Simulation summary

Formula; Space group; Functional; Mean distance from Sc to its 12 nearest neighbours [Å]
Ge4LaSc3Si4; C222; DFT-PBE; 3.098